Q: What does LAK on r2SCAN geometries give for an In atom (with a share of the trapped electrons; neighbours O at 2.11, 2.17 and 2.25 Å; nearest metal Zn at 2.56 Å; 3.93 Å from the defect) at interstitial H (charge -1; as a hydroxyl; nearest metals Ga at 2.3 Å, In at 2.4 Å, Ga at 2.4 Å, Ga at 2.6 Å and In at 3.0 Å) in amorphous InGaZnO4 (remark: such values missed their lab check, which had only other elements; a learned potential made the glass; metals trap two of the electrons, and in HSE06 such forms are almost never as stable as charge +1; includes a lasting rearrangement of the glass)?
A: The quadrupole coupling C_Q of ¹¹⁵In is -417 MHz and the field-gradient asymmetry η is 0.39.

Q: What does r2SCAN+rVV10 give for an isolated Ir adatom on strained Ru(0001) (in-plane εxx = εyy = −3%)?
A: The distance to the nearest Ru atom (at the easiest hop's saddle) is 2.38 Å, the height above the clean surface's outermost atom (at the easiest hop's saddle) is 1.96 Å, the Bader charge (at the easiest hop's saddle) is -0.31 e and the magnitude of its Hirshfeld spin moment (at the easiest hop's saddle) is 0.83 μB.